Ga2AlAsS3 (Cm) was studied in PET-OMAD-S (machine-learned potential), where its enthalpy of formation equals -0.67 eV per atom.
Within PBEsol, LiHfRhSn (F-43m) is found to have a total (electronic + ionic) dielectric constant of 27.2.
Within revTPSS, Ca2AuBi (Fm-3m) (-2.25% biaxial strain in the (001) plane) is found to have a cell volume per atom of 25.9 Å^3/atom.
HfZrGe2Sb2 (Imma) was studied in r2SCAN+SOC, where its enthalpy of formation equals -0.59 eV per atom.
MgPtZnIn (F-43m) was studied in HSE06, where its lowest zone-center optical phonon frequency (negative if imaginary) equals 70.85 cm⁻¹.
Within LDA, Cd2STe (Pmn2_1) (P = 1 GPa) is found to have a computed min. direct gap of 0.336 eV.
Within rVV10, Sn2Bi2STe4 (R3m) is found to have an enthalpy of formation of -0.28 eV per atom.
Within PET-OMat-S (machine-learned potential), Ti3MoGe2 (P-3m1) (remark: without LO-TO splitting) is found to have a top zone-centre optical mode of 303 cm⁻¹.